HfTa₄C₅ (No. 71) (-1% [001] uniaxial strain) was studied in r2SCAN, where its first-shell C bond distance (max.) equals 2.267 angstrom and its mean transverse normal strain equals 0.232 %. zinc-blende ZnS (F-43m) was studied in LDA, where its Poisson's ratio from the Hill-averaged bulk and shear moduli equals 0.311, its polycrystalline P-wave velocity equals 5.513 km s⁻¹, its transverse acoustic velocity v_T in polycrystalline form equals 2.885 km s⁻¹ and its Debye temperature Θ_D from the average sound velocity equals 359.9 K. In experiments on it, the Poisson's ratio is 0.31 (cubic, polycrystal, 293 K), the longitudinal speed of sound is 5.36 km/s (sphalerite), the transverse speed of sound is 2.56 km/s (sphalerite, mean value for mineral) and the Debye temperature is 352 K (sphalerite, 77 K). Within PBE, BaC₂ (No. 139) (with the lattice vectors of SrC₂) is found to have a frequency of the lowest Γ-point optical mode (negative values denote imaginary frequencies) of 136.5 cm-1. Ga₃SeS₂ (No. 12) (+1.6% (010) biaxial strain, out-of-plane dimension fixed) was studied in HSE06@PBE, where its computed min. direct gap equals 1.940 eV. AgAlPt₂F₁₂ (No. 2) was studied in PBEsol, where its heat of formation equals -1.82 eV atom⁻¹. Within PBEsol, Ge5SiN8 (R-3m) is found to have an average electron effective mass of 0.40 m₀. Mg3CdZn4O8 (Pm) (+2% uniaxial strain along [001]) was studied in PBE+D4, where its computed VBM–CBM gap equals 0.85 eV. Within PET-MAD-S 1.6+D3(BJ) (machine-learned potential), Tl4Ga4S3Se5 (P3m1) (-1% biaxial strain in the (0001) plane) is found to have a V/N of 26.0 A^3/atom. Within PBEsol+D3(BJ), Na₂ZnO₂ (No. 72) (remark: doubtful) is found to have a m_h* (harmonic average over directions) of 1.323 m₀. LuPtBi (No. 215) was studied in optB86b-vdW (remark: doubtful: it includes the strain energy of another functional's geometry), where its ΔE vs. F4̄3m order equals 225.4 meV per atom. Within LDA, gamma-ZrH (pressure: 6 GPa) is found to have a frequency of the lowest Γ-point optical mode (negative values denote imaginary frequencies) of 147.6 cm-1. GeSi₂O₆ (No. 5) (-2.4% [001] uniaxial strain) was studied in PW91, where its average electron effective mass equals 0.57 m₀.